Simulation summary

NiAgTlF₄ (I4mm), lattice parameters set to TlNaNiF₄ values | GGA-PBEsol | mean distance to the closest neighbouring atom: 2.132 angstrom | mean bond length between the Ag site and its 9 nearest neighbours: 2.703 angstrom
HfMoN2 (P-6m2), +2.4% biaxial strain in the (11-20) plane, other dimensions held | GGA-PBE | mean distance to the closest neighbouring atom: 2.268 angstrom | min. Hf–1NN distance: 2.294 angstrom | longest Hf bond length in the first coordination shell: 2.315 angstrom
SnSSe, sheet | GGA-PBE | mean distance to the closest neighbouring atom: 2.694 angstrom | height difference Δz between the highest and lowest atoms: 3.336 angstrom | a-axis lattice constant: 3.700 angstrom | mean bond length between the Sn site and its 6 nearest neighbours: 2.711 angstrom
Zn₂Mg₅O₇ (R3̄m), under uniaxial strain of +4.5% in the [112̄0] direction, other dimensions fixed | GGA-PBEsol | mean distance to the closest neighbouring atom: 2.111 angstrom | min. Mg–1NN distance: 2.105 angstrom | longest Mg bond length in the first coordination shell: 2.164 angstrom
ordered W₀.₅Mo₀.₅SeTe (Imm2), under uniaxial strain of +3% in the [001] direction, other dimensions fixed | PBE+D3(BJ) | mean distance to the closest neighbouring atom: 2.603 angstrom | min. W–1NN distance: 2.548 angstrom | longest W bond length in the first coordination shell: 2.741 angstrom
BiInSTe₂, nanosheet | GGA-PBE | mean distance to the closest neighbouring atom: 2.894 angstrom | height difference Δz between the highest and lowest atoms: 6.954 angstrom | a-axis lattice constant: 4.249 angstrom | mean bond length between the Bi site and its 3 nearest neighbours: 2.778 angstrom
GeSb₂S₄, nanosheet, lattice parameters set to GeSb₂Se₄ values | rev-vdW-DF2 | mean distance to the closest neighbouring atom: 2.688 angstrom | height difference Δz between the highest and lowest atoms: 9.654 angstrom | mean radius of the first coordination shell around the sulfur site: 2.756 angstrom
TiTaC2 (P4/mmm), on the lattice of ZrTaC2 | GGA-PBEsol | mean distance to the closest neighbouring atom: 2.269 angstrom | mean bond length between the Ti site and its 6 nearest neighbours: 2.273 angstrom
Al₃Hf₃C₅ (P6₃/mmc), +1% biaxial strain in (0001), no Poisson relaxation | GGA-PBE | mean distance to the closest neighbouring atom: 2.148 angstrom | min. Hf–1NN distance: 2.295 angstrom | longest Hf bond length in the first coordination shell: 2.483 angstrom
ordered GaAs₀.₂₅P₀.₂₅Sb₀.₅ (P4̄m2), applied [110]–[001] shear of +2.25% | GGA-PBE | mean distance to the closest neighbouring atom: 2.523 angstrom | min. P–1NN distance: 2.457 angstrom | longest P bond length in the first coordination shell: 2.473 angstrom
ZrNBr (zirconium nitride bromide), nanosheet, isotropic in-plane strain of +1% | DFT-LDA | mean distance to the closest neighbouring atom: 2.331 angstrom | height difference Δz between the highest and lowest atoms: 5.827 angstrom | min. Br–1NN distance: 2.732 angstrom | longest Br bond length in the first coordination shell: 2.732 angstrom
NdOCl (Cmme), +2% uniaxial strain along [100], other dimensions held | GGA-PBE | mean distance to the closest neighbouring atom: 2.618 angstrom | min. O–1NN distance: 2.349 angstrom | longest O bond length in the first coordination shell: 2.349 angstrom
CuGe2SnO5 (P3m1), +1.5% biaxial strain in the (0001) plane, other dimensions held | rev-vdW-DF2 | mean distance to the closest neighbouring atom: 2.038 angstrom | min. O–1NN distance: 1.860 angstrom | longest O bond length in the first coordination shell: 2.130 angstrom
ScNbO₄ (scandium niobate) (P2₁), lattice parameters set to AlNbO₄ values | GGA-PBEsol | mean distance to the closest neighbouring atom: 1.944 angstrom | mean bond length between the Sc site and its 6 nearest neighbours: 2.059 angstrom
NbSe₂ (niobium diselenide), nanosheet, uniaxial ΔL/L_0 = +1% along the in-plane direction orthogonal to a shortest lattice vector | GGA-PBE | mean distance to the closest neighbouring atom: 2.615 angstrom | height difference Δz between the highest and lowest atoms: 3.350 angstrom | min. Se–1NN distance: 2.615 angstrom | longest Se bond length in the first coordination shell: 2.623 angstrom | in-plane strain perpendicular to the loading direction: -0.325 %
Sr2HfZrO6 (I4/m), -3% biaxial strain in the (110) plane, other dimensions held | GGA-PBE | mean distance to the closest neighbouring atom: 2.148 angstrom | min. Zr–1NN distance: 2.034 angstrom | longest Zr bond length in the first coordination shell: 2.109 angstrom
ordered In₀.₅Ga₀.₅ (Aem2), under uniaxial strain of +2.4% in the [001] direction, other dimensions fixed | r²SCAN | mean distance to the closest neighbouring atom: 2.714 angstrom | min. In–1NN distance: 2.836 angstrom | longest In bond length in the first coordination shell: 3.182 angstrom
FeAs (iron arsenide) (Pnma), lattice parameters set to FeP values | GGA-PBEsol | mean distance to the closest neighbouring atom: 2.206 angstrom | mean bond length between the As site and its 8 nearest neighbours: 2.350 angstrom
InAlP2 (P3m1), +2% biaxial strain in the (11-20) plane, other dimensions held | GGA-PBEsol | mean distance to the closest neighbouring atom: 2.444 angstrom | min. Al–1NN distance: 2.402 angstrom | longest Al bond length in the first coordination shell: 2.460 angstrom
Sn₃Se₂Te (P3̄m1), +1.5% biaxial strain in (0001), no Poisson relaxation | GGA-PBEsol | mean distance to the closest neighbouring atom: 3.033 angstrom | min. Sn–1NN distance: 3.009 angstrom | longest Sn bond length in the first coordination shell: 3.146 angstrom
ordered Nb₀.₇₅Ta₀.₂₅O₂ (Cmmm), lattice parameters set to Nb₃VO₈ values | r²SCAN | mean distance to the closest neighbouring atom: 1.968 angstrom
W₃SeO₁₂ (P4mm), P = 4 GPa | GGA-PBEsol (remark: doubtful) | mean distance to the closest neighbouring atom: 1.779 angstrom | mean bond length between the Se site and its 5 nearest neighbours: 1.761 angstrom
ordered GaAs₀.₅Sb₀.₅ (P4̄m2), lattice parameters set to In₂AsSb values | GGA-PBEsol | mean distance to the closest neighbouring atom: 2.706 angstrom | mean bond length between the Ga site and its 4 nearest neighbours: 2.733 angstrom
Pt₂CoFe (Cmmm), applied [001]–[010] shear of +3% | r²SCAN | mean distance to the closest neighbouring atom: 2.634 angstrom | min. Fe–1NN distance: 2.640 angstrom | longest Fe bond length in the first coordination shell: 2.726 angstrom